Q: What does rev-vdW-DF2//r²SCAN+rVV10 give for the reaction SiHCl2* → SiHCl* + Cl* (decomposition of an adsorbed fragment; the group's Cl moves to a surface Si atom that is three or more bonds from its site, and its Si atom bonds to a surface Si atom that is two bonds from its site) at the two atoms of one dimer (Si-SiHCl2 and Si-H) on otherwise unpassivated Si(001)-(2×1) (A = 2.36 nm² per surface cell) (remark: not checked against measurements; a state with two lone dangling bonds may have a lower, spin-polarized form)?
A: The ΔrE is -0.38 eV.

Q: What does scalar-relativistic Hartree-Fock give for an isolated pair of neutral Tc and Sn atoms (lowest electronic state found, head-on collision, by centre-of-mass energy) (remark: not checked against measurements)?
A: The turning-point distance for a collision energy of 1000 eV is 0.705 Å and the turning-point distance for a collision energy of 3000 eV is 0.505 Å.